Calculated properties

[LC-ωPBE-D3(BJ)/SMD//B3LYP-D4] SiO₂ etching in water (cluster Si(OSiH₃)(OH)₂-OSiH₃, Si-O bond broken by 2 HF), with 3 extra water molecules treated explicitly, 1 mol L⁻¹ preassembled etchant, via an associative pathway (remark: this method missed its lab check): free energy of the pre-reaction complex with respect to the isolated reactants at 25 °C = 30.9 kJ/mol, relative Gibbs energy of TS1 (Si-F bond forming and H transfer, 25 °C, separated reactants taken as zero) = 66.6 kJ/mol, ΔG of the first intermediate (adduct) vs. separated reactants at 25 °C = 46.6 kJ/mol, Gibbs energy ΔG of the 2nd intermediate (addition complex) relative to the infinitely separated reactants at 25 °C = 45.5 kJ/mol, ΔG(TS3, Si–O cleavage) vs. separated reactants at 25 °C = 50.3 kJ/mol, G_rel of the product complex (25 °C, reference: infinitely separated reactants) = 22.8 kJ/mol
[ωB97M-V/C-PCM//B3LYP-D4] the aqueous cleavage of the Ge-Si bond of Ge(SiH3)(OH)2-SiH3 (a cluster model of SiGe) by HF2⁻ with NH4⁺, 3 further explicit waters, etchant at 1 mol/L, its parts already together, associative path (remark: this method missed its lab check): free energy of the pre-reaction complex with respect to the isolated reactants at 25 °C = 12.6 kJ/mol, Gibbs free energy of the first transition state (Ge-F bond formation) relative to the separated reactants at 25 °C = 50.8 kJ/mol, ΔG of the first intermediate (adduct) vs. separated reactants at 25 °C = 29.6 kJ/mol, ΔG‡(TS2) with respect to the separated reactants for Ge–Si bond scission at 25 °C = 129.9 kJ/mol, G_rel of intermediate 2 after bond scission and attachment of a new group to the center (25 °C, reference: separated reactants) = 133.1 kJ/mol, Gibbs free energy of TS3 (H transfer) relative to the separated reactants at 25 °C = 130.8 kJ/mol
[LC-ωPBE-D3(BJ)/SMD//B3LYP-D4] aqueous Si-O scission with H₂PO₄⁻ as the etching species (Si(OSiH₃)(OH)₂-OSiH₃ cluster for SiO₂), with 3 extra explicit water molecules and 1 M etchant, via an associative route (remark: this method missed its lab check): free energy of the pre-reaction complex with respect to the isolated reactants at 25 °C = 12.2 kJ/mol, Gibbs free energy of the first transition state (Si-O bond formation) relative to the separated reactants at 25 °C = 47.4 kJ/mol, free energy ΔG of the reaction intermediate referenced to infinitely separated reactants (adduct, 25 °C) = 35.6 kJ/mol, Gibbs energy of the Si–O cleavage/H-transfer transition state TS2 at 25 °C relative to the reactants at infinite separation = 53.9 kJ/mol, G_rel of the product complex (25 °C, reference: infinitely separated reactants) = 9.1 kJ/mol
[PBE0-D3(BJ)/SMD//B3LYP-D4] Si–O bond cleavage in SiH₃–OSiH₃ (HSQ cluster model) by OH⁻ in aqueous solution, with 3 extra explicit water molecules and 1 M etchant, via an associative route (remark: this method missed its lab check): free energy of the pre-reaction complex with respect to the isolated reactants at 25 °C = 37.1 kJ/mol, free energy ΔG of the reaction intermediate referenced to infinitely separated reactants (adduct, 25 °C) = 8.5 kJ/mol, ΔG‡(TS2) with respect to the separated reactants for Si–O bond scission at 25 °C = 24.2 kJ/mol, G_rel of the product complex (25 °C, reference: infinitely separated reactants) = -8.5 kJ/mol
[PBE0-D3(BJ)/SMD//B3LYP-D4] aqueous cleavage of the Hf-O bond of Hf(OH)3-OSi(OH)3 (a cluster model of a silicate of Hf) by acid hydrolysis with H3O⁺, extra explicit H2O: 3, etchant: 1 mol/L, reaction type: hydrolysis (remark: this method missed its lab check; includes the metal's uptake of water; the metal may hold too few waters; forms with a further bridge, which can be much lower, were left out): free energy of the pre-reaction complex with respect to the isolated reactants at 25 °C = -51.1 kJ/mol, Gibbs energy of activation Δ‡G from separated reactants (hafnium–oxygen bond cleavage, T = 25 °C) = 6.0 kJ/mol, G_rel of the product complex (25 °C, reference: infinitely separated reactants) = -29.5 kJ/mol
[ωB97M-V/C-PCM//B3LYP-D4] hydrolytic Si–Si cleavage by solvent water at a SiH(OH)-Si edge position of the H-passivated Si10 cage mimicking Si(100), in neat water with 3 additional explicit waters, direct route without adduct formation (remark: this method missed its lab check): free energy of the pre-reaction complex with respect to the isolated reactants at 25 °C = 15.9 kJ/mol, Gibbs energy of the first transition state relative to the separated reactants (Si-O forms, Si-Si breaks and 2 H transfers, 25 °C) = 86.2 kJ/mol, ΔG(INT) relative to isolated reactants (bond cleaved, new group on central atom, T = 25 °C) = 80.0 kJ/mol, ΔG(separated reactants → TS2) at 25 °C with 2 H transfers in TS2 = 86.3 kJ/mol, G_rel of the product complex (25 °C, reference: infinitely separated reactants) = -59.6 kJ/mol
[ωB97M-V/C-PCM//B3LYP-D4] the aqueous cleavage of the Si-O bond of Si(OSiH3)2(OH)-OSiH3 (a cluster model of SiO2) by H2F3⁻, 3 further explicit waters, etchant at 1 mol/L, associative path (remark: this method missed its lab check): free energy of the pre-reaction complex with respect to the isolated reactants at 25 °C = 34.1 kJ/mol, free energy of activation from the separated reactants to the first transition state at 25 °C (Si–F bond formation with 2 hydrogen transfers) = 53.2 kJ/mol, ΔG of the first intermediate (adduct) vs. separated reactants at 25 °C = 44.0 kJ/mol, free energy of the hydrogen-transfer transition state TS2 with respect to the isolated reactants at 25 °C = 45.8 kJ/mol, Gibbs energy ΔG of the 2nd intermediate (addition complex) relative to the infinitely separated reactants at 25 °C = 39.6 kJ/mol, ΔG(TS3, Si–O cleavage) vs. separated reactants at 25 °C = 42.1 kJ/mol
[ωB97M-V/SMD//B3LYP-D4] aqueous cleavage of the Si-N bond of Si(NH2)2(OH)-NHSiH3 (a cluster model of silicon nitride) by water (helped by NH4⁺), with 3 extra explicit water molecules and 1 M etchant, via an associative route (remark: this method missed its lab check): free energy of the pre-reaction complex with respect to the isolated reactants at 25 °C = 24.4 kJ/mol, relative Gibbs energy of TS1 (Si-O bond forming and H transfer, 25 °C, separated reactants taken as zero) = 43.6 kJ/mol, ΔG of the first intermediate (adduct) vs. separated reactants at 25 °C = -3.4 kJ/mol, free energy of the hydrogen-transfer transition state TS2 with respect to the isolated reactants at 25 °C = 19.4 kJ/mol, Gibbs energy ΔG of the 2nd intermediate (addition complex) relative to the infinitely separated reactants at 25 °C = -0.3 kJ/mol, relative free energy ΔG of the adduct INT3 at 25 °C with the separated reactants as reference = 8.7 kJ/mol
[PBE0-D3(BJ)/SMD//B3LYP-D4] aqueous cleavage of the Si-N bond of Si(OH)2-NH in the ring Si(OH)2NH(SiH2NH)2 (a cluster model of silicon nitride) by F⁻, with 3 extra explicit water molecules and 1 M etchant, via an associative route (remark: this method missed its lab check): free energy of the pre-reaction complex with respect to the isolated reactants at 25 °C = 19.6 kJ/mol, Gibbs free energy of the first transition state (Si-F bond formation) relative to the separated reactants at 25 °C = 54.0 kJ/mol, ΔG of the first intermediate (adduct) vs. separated reactants at 25 °C = 50.3 kJ/mol, free energy of the hydrogen-transfer transition state TS2 with respect to the isolated reactants at 25 °C = 64.0 kJ/mol, Gibbs energy ΔG of the 2nd intermediate (addition complex) relative to the infinitely separated reactants at 25 °C = 60.2 kJ/mol, G_rel of the product complex (25 °C, reference: infinitely separated reactants) = -11.0 kJ/mol
[ωB97M-V/SMD//B3LYP-D4] the aqueous cleavage of the Si-O bond of Si(OH)3-OSiH3 (a cluster model of SiO2) by OH⁻, 2 further explicit waters, etchant at 1 mol/L, associative path (remark: this method missed its lab check): free energy of the pre-reaction complex with respect to the isolated reactants at 25 °C = -25.4 kJ/mol, Gibbs free energy of the first transition state (Si-O bond formation) relative to the separated reactants at 25 °C = 23.9 kJ/mol, free energy ΔG of the reaction intermediate referenced to infinitely separated reactants (adduct, 25 °C) = -6.8 kJ/mol, ΔG‡(TS2) with respect to the separated reactants for Si–O bond scission at 25 °C = 12.7 kJ/mol, G_rel of the product complex (25 °C, reference: infinitely separated reactants) = -25.9 kJ/mol
[ωB97M-V/C-PCM//B3LYP-D4] aqueous cleavage of the Si-Si bond of Si(BH3⁻)(SiH3)(OH)-SiH3 (a cluster model of silicon with boron) by water, in neat water with 3 additional explicit waters, direct route without adduct formation (remark: this method missed its lab check): free energy of the pre-reaction complex with respect to the isolated reactants at 25 °C = 13.0 kJ/mol, Gibbs free energy of the first transition state (Si-O bond formation and Si-Si bond cleavage) relative to the separated reactants at 25 °C = 111.8 kJ/mol, ΔG(INT) relative to isolated reactants (bond cleaved, new group on central atom, T = 25 °C) = 92.1 kJ/mol, G_rel of the product complex (25 °C, reference: infinitely separated reactants) = -79.0 kJ/mol
[ωB97M-V/SMD//B3LYP-D4] aqueous cleavage of the Ge-O bond of Ge(GeH3)3-OH (a cluster model of germanium) by F⁻, with 3 extra explicit water molecules and 1 M etchant, via an associative route (remark: this method missed its lab check): free energy of the pre-reaction complex with respect to the isolated reactants at 25 °C = 27.9 kJ/mol, free energy ΔG of the reaction intermediate referenced to infinitely separated reactants (adduct, 25 °C) = 43.7 kJ/mol, Gibbs energy of the Ge–O cleavage/H-transfer transition state TS2 at 25 °C relative to the reactants at infinite separation = 75.0 kJ/mol, G_rel of the product complex (25 °C, reference: infinitely separated reactants) = 55.7 kJ/mol
[ωB97M-V/SMD//B3LYP-D4] aq. H₂O₂ oxidation of Ga(OH)₂(H₂O)-SbH₂ (Ga-Sb bond, GaSb cluster model), multistep oxidation in 1 M etchant with 3 extra explicit solvent waters (remark: this method missed its lab check; includes the metal's uptake of water; the metal may hold too few waters): free energy of the pre-reaction complex with respect to the isolated reactants at 25 °C = 1.4 kJ/mol, relative Gibbs energy of TS1 (Ga-O bond forming and H transfer, 25 °C, separated reactants taken as zero) = 64.0 kJ/mol, relative Gibbs energy ΔG of the intermediate (bond uncleaved, incoming non-water group bound to the metal, 25 °C, separated reactants as zero) = 2.6 kJ/mol, G_rel of the product complex (25 °C, reference: infinitely separated reactants) = -345.6 kJ/mol
[r2SCAN-D4/SMD//B3LYP-D4] germanium–chlorine bond cleavage in Ge(OH)₃-Cl by H₃PO₄ under aqueous conditions, with 3 extra explicit water molecules and 1 M etchant, via an associative route (remark: this method missed its lab check): free energy of the pre-reaction complex with respect to the isolated reactants at 25 °C = 7.3 kJ/mol, Gibbs free energy of the first transition state (Ge-O bond formation) relative to the separated reactants at 25 °C = 20.4 kJ/mol, ΔG of the first intermediate (adduct) vs. separated reactants at 25 °C = -2.5 kJ/mol, free energy of the hydrogen-transfer transition state TS2 with respect to the isolated reactants at 25 °C = 11.9 kJ/mol, Gibbs energy ΔG of the 2nd intermediate (addition complex) relative to the infinitely separated reactants at 25 °C = 8.9 kJ/mol, ΔG‡ for Ge-Cl cleavage with H transfer via TS3 measured from the separated reactants at 25 °C = 10.2 kJ/mol
[LC-ωPBE-D3(BJ)/SMD//B3LYP-D4] aqueous oxidation of the Si-Sb bond of SiH2(OH)-SbH2 (a cluster model of antimony-doped silicon) by peracetic acid, multistep oxidation in 1 M etchant with 3 extra explicit solvent waters (remark: this method missed its lab check): free energy of the pre-reaction complex with respect to the isolated reactants at 25 °C = 17.6 kJ/mol, Gibbs energy of the first transition state relative to the separated reactants (Sb-O forms and O-O breaks, 25 °C) = 105.4 kJ/mol, Gibbs energy of the first intermediate relative to the separated reactants (with the bond whole after the oxidant has split, 25 °C) = -247.5 kJ/mol, Gibbs energy of the second intermediate relative to the separated reactants (with the bond whole after the oxidant has split, 25 °C) = -235.6 kJ/mol, Gibbs energy of the third transition state relative to the separated reactants (Si-O forms and Si-Sb breaks, 25 °C) = -185.0 kJ/mol, G_rel of the product complex (25 °C, reference: infinitely separated reactants) = -405.6 kJ/mol
[r2SCAN-D4/SMD//B3LYP-D4] Si-C bond breaking in the Si(CH₂SiH₃)₂(OH)-CH₂SiH₃ model cluster for SiC or SiCO (etch species: OH⁻, solvent: water), with 3 extra explicit water molecules and 1 M etchant, via an associative route (remark: this method missed its lab check): free energy of the pre-reaction complex with respect to the isolated reactants at 25 °C = -8.0 kJ/mol, Gibbs free energy of the first transition state (Si-O bond formation) relative to the separated reactants at 25 °C = 64.4 kJ/mol, free energy ΔG of the reaction intermediate referenced to infinitely separated reactants (adduct, 25 °C) = 51.1 kJ/mol, ΔG of TS2 vs. separated reactants (Si–C cleavage + H transfer, 25 °C) = 116.6 kJ/mol, G_rel of the product complex (25 °C, reference: infinitely separated reactants) = -87.4 kJ/mol